DFT results

According to PBEsol, SnGe4Te5 [Cm] has a mh* (harmonic average over directions) of 0.076 m_e.